Formula & Symmetry & Case & Method & Remark & Result \\
\hline
amorphous mixed oxide of indium, gallium and zinc in the atomic proportions 1:1:2 & - & Zn atom (bonded to 4 O; 3.00 Å from the defect) at interstitial H (charge +1; as a hydroxyl; nearest metals Zn at 2.5 Å, Zn at 2.6 Å, Zn at 2.6 Å, Zn at 2.9 Å and Zn at 3.0 Å) & DFT (r2SCAN) & not checked against measurements; a learned potential made the glass; includes a lasting rearrangement of the glass; without the cell's charged background, about 0.2 eV higher per unit of positive charge; with the core hole its sign may differ & initial-state Zn 1s binding-energy shift (relative to its element's mean in the defect-free film) -0.36 eV; initial-state Zn 1s binding-energy shift (relative to the same atom without the defect) 0.16 eV \\
a-InGaZnO4 with 6.9 OH/nm² & - & etch step HCl(g) → Cl (on 1 Ga) + H (on 1 O) (HCl splitting its H-Cl bond, starting over Zn and O), 1.16 nm² supercell & RPBE//r²SCAN+rVV10 & not checked against measurements; one patch of a glass that a learned potential made; the surface is metastable, as it has a lower form & reaction energy (from the separated reactants to the product) -0.36 eV \\
*WO2 → *WO + *O on t-WSi2(112) (tetragonal phase, Si-terminated) & - & - & harmonic transition-state theory on RPBE//rev-vdW-DF2 & - & log10 of the reaction probability per collision from the gas (300 °C) 0.0 \\
amorphous In-Zn-O with In:Zn = 1:1 & - & O atom (bonded to 4 Zn at 1.89 to 2.04 Å), melt-quench model no. 4, without defects & HSE06 on r²SCAN geometries & such values missed their lab check; a learned potential made the glass & quadrupole coupling C_Q of ¹⁷O -2.64 MHz \\
Mn at the Σ3 (112)[1-10] symmetric tilt grain boundary in fcc Ir & - & one solute atom per 0.72 nm² & DFT (r2SCAN) & only its sign was checked against measurements & Rice-Wang change in the work of separation per solute atom (negative if embrittling) (solute at its most stable site on either fracture surface) -0.52 eV; change in the work of separation per area (solute at its most stable site on either fracture surface) -0.12 J/m² \\
oxidation in water of the germanium–hydrogen bond of GeH(GeH3)2-H, a cluster representing germanium, by H2O2 & - & no further explicit waters, etchant at 1 mol/L, one-step oxidation & r²SCAN-D4/SMD//B3LYP-D4 & this method missed its lab check; the change with temperature is unreliable; a closed shell was kept, though an open one is lower; B3LYP-D4 and ωB97M-V disagree, so the saddle may be misplaced; ωB97M-V's barriers for Ge and SiGe are far above those from measured etch rates & log10 of the Eyring rate per bond in s⁻¹ (80 °C, 1 mol/L of etchant) -0.7 \\
thermal ALD of Ru on Ru(0001) from Ru(PhEt)(chd), then O2, then H2 & - & doses: 10 Pa for 2 s then 100 Pa for 10 s then 100 Pa for 10 s, with 5 s purges, PhEt: ethylbenzene, chd: 1,3-cyclohexadiene & a mean-field microkinetic model on r²SCAN+rVV10//rev-vdW-DF2 (worse than guessing on published processes) & this model missed its lab check; the model has no sink for the precursor's carbon, so any that stays limits growth; self-limited growth & net Ru growth per cycle (200 °C) 2.4 atoms/nm²; net Ru growth per cycle (300 °C) 2.5 atoms/nm²; net Ru growth per cycle (400 °C) 2.3 atoms/nm² \\
a Si dangling bond (backed by three O) near the interface of SiO2 on Si(001) (model 3) & - & 3.6 Å into the amorphous SiO2 from interface 2 & hybrid DFT (HSE06) & one site in one model; this method missed its lab check & transition level above valence band of Si (+1/0) 0.08 eV; transition level below conduction band of Si (+1/0) 1.05 eV; transition level above valence band of amorphous SiO2 (+1/0) 4.00 eV; transition level below conduction band of amorphous SiO2 (+1/0) 3.47 eV \\
transition state of the gas-phase oxidative addition MoCp2 + SiH2Cl2 → MoH(SiHCl2)Cp2 & - & on the triplet surface & ωB97X-D3(BJ) & - & magnitude of the imaginary frequency 225 cm-1; C-Si distance (additional bond between the two reactants) 2.80 Å; C-Si Mayer bond order (additional bond between the two reactants) 0.12; total Hirshfeld charge on the first reactant's atoms 0.37 e; net spin population on the first reactant's atoms 1.82 \\
polar orthorhombic (Pca21) Hf0.75Zr0.25O2 with La on 12.5% of the cation sites and compensating vacancies on 3.12% of the O sites & - & stress-free, one Hf21Zr7La4O62 SQS, monodomain, 1 = long axis, 3 = polarization direction with fluorite as the nonpolar reference & DFT (LDA) & not checked against measurements; functionals disagree widely & piezoelectric constant e33 -0.66 C/m² \\
porous low-k organosilicate glass (SiCOH) with two methyl groups per three Si atoms (simulated as Si27C18O45H54) & - & one Ar atom, one amorphous cell, at the diffusion path's bottleneck, nearest atom 2.52 Å from its center in the gas-free matrix, minimum penetrant–matrix distance Ar–H 2.83 Å & transition-state theory on r²SCAN+rVV10 & not checked against measurements; the glass is a bond-switching model; may be far too high, as there is hardly a barrier; uncertain by an order of magnitude or more; a real film may be far more permeable & log10 of the permeability in mol/(m s Pa) (that cell's, dilute gas, 25 °C) -11.8; log10 of the permeability in mol/(m s Pa) (that cell's, dilute gas, 200 °C) -12.3; log10 of the permeability in mol/(m s Pa) (that cell's, dilute gas, 400 °C) -12.5 \\
O vacancy near the amorphous HfO2/amorphous Al2O3 interface & - & 0.9 Å into the amorphous Al2O3 from interface 1, total charge 0, reaction: the O vacancy + H2 → 2 H on its cations & HISS & one path at one site in one model; the products have a lower arrangement; not checked against measurements & reverse barrier 1.51 eV; reaction energy (final less initial state) -1.20 eV \\
freestanding monolayer 2H-WSe2 under 4% biaxial tension with one Se vacancy & - & - & hybrid DFT (HSE06) & such sites, shapes and spins missed their lab check & net spin moment (charge 0) 0.0 μB \\
gas-phase reaction SnCl3(O2CH) → SnHCl3 + CO2 & - & - & transition-state theory on ωB97M(2)//PBE0-D3(BJ) & not checked against measurements & log10 of the high-pressure rate constant in s⁻¹ (200 °C) -6.8; log10 of the high-pressure rate constant in s⁻¹ (300 °C) -3.3; log10 of the high-pressure rate constant in s⁻¹ (400 °C) -0.8 \\
the gas-phase dissociation TeO2F2 → TeO2F + F & - & - & B2GP-PLYP-D3(BJ)//ωB97X-D3(BJ) & not checked against measurements & bond dissociation energy at 0 K 3.45 eV \\
amorphous Hf2Si2O5N2 & - & reaction Si-O + HF → Si-F + H-O of one molecule with one Si-O bond, at one 1.64 Å bond picked for a low transition state and for a low product, with the attacked Si bonded to 3 O and 1 N, and the leaving O to 1 Si and 2 Hf at angles of 90° and 138° to the bond & r²SCAN+rVV10 & a learned potential made the glass & zero-point correction to the energy of the molecule beside the bond before it reacts (relative to the free gas and the empty glass) 0.06 eV \\
amorphous mixed oxide of indium, gallium and zinc in the atomic proportions 10:1:1 & - & In atom (bonded to 7 O at 2.17 to 2.45 Å), melt-quench model no. 2, without defects & LAK on r²SCAN geometries & such values missed their lab check, which had only other elements; a learned potential made the glass & quadrupole coupling C_Q of ¹¹⁵In 201 MHz \\
RuSi & Pm-3m, cubic & F bound to the Ru vacancy & DFT (r2SCAN) & not checked against measurements & log10 of the vacancies per host atom needed to trap half of the F (100 °C) -38.1; log10 of the vacancies per host atom needed to trap half of the F (400 °C) -21.8; log10 of the vacancies per host atom needed to trap half of the F (800 °C) -14.2 \\
reactant adduct in the vapor-phase ligand-exchange step GaF3 + Zn(C2H5)2 → Ga(C2H5)F2 + Zn(C2H5)F & - & spin multiplicity 1 & PBE0-D3(BJ)//ωB97X-D3(BJ) & not checked against measurements & enthalpy at 298 K relative to the separated reactants -46.7 kJ/mol \\
diamond cubic Si & - & Cd at a substitutional site, charge -1, spin 1/2, about Cs symmetry, nucleus: Si with 4 Si at 2.34 to 2.36 Å, 6.12 Å from the atom with the most spin & DD-PBE0 on HSE06 geometries & sensitive to the k-mesh & net spin on the atom (in its Voronoi cell) 0.020 electrons \\
adsorbed Ir monomer on Ti(0001) stretched biaxially by 3% & - & - & transition-state theory on PBEsol & not checked against measurements & rate per path of hopping in the easiest direction (25 °C) 3.8e+06 s⁻¹; rate per path of hopping in the easiest direction (100 °C) 5.6e+07 s⁻¹; rate per path of hopping in the easiest direction (250 °C) 1.2e+09 s⁻¹; rate per path of hopping in the easiest direction (400 °C) 6.5e+09 s⁻¹ \\
Ti at a Σ = 11 (332)[1-10] symmetric tilt GB in body-centred cubic Mo & - & one solute per 0.93 nm² of boundary area & RPBE & only its sign in r2SCAN was checked against measurements & Rice-Wang change in the work of separation per solute atom (negative if embrittling) (solute left where the cleavage finds it) -0.04 eV \\
amorphous In-Ga-Zn oxide (In:Ga:Zn = 5:1:3) & - & 96 O atoms, defect-free, quenched sample 4 & DFT (r2SCAN) & not checked against measurements; a learned potential made the glass & mean initial-state O 1s binding-energy shift (of the 5 bonded to 2 In and 1 Ga, relative to the mean of all) -0.01 eV; mean initial-state O 1s binding-energy shift (of the 9 bonded to 2 In, 1 Ga and 1 Zn, relative to the mean of all) 0.10 eV; mean initial-state O 1s binding-energy shift (of the 7 bonded to 2 In and 1 Zn, relative to the mean of all) -0.35 eV; mean initial-state O 1s binding-energy shift (of the 16 bonded to 2 In and 2 Zn, relative to the mean of all) 0.10 eV; mean initial-state O 1s binding-energy shift (of the 8 bonded to 3 In, relative to the mean of all) -0.39 eV; mean initial-state O 1s binding-energy shift (of the 4 bonded to 3 In and 1 Ga, relative to the mean of all) -0.06 eV \\
YAu2Si2 & I4/mmm, tetragonal & - & r²SCAN+SOC & not checked against measurements & electron-phonon coupling constant λ 0.431; transport electron-phonon coupling constant λ_tr (along a) 0.465; transport electron-phonon coupling constant λ_tr (along c) 0.416; logarithmic average phonon energy ω_log 12.4 meV \\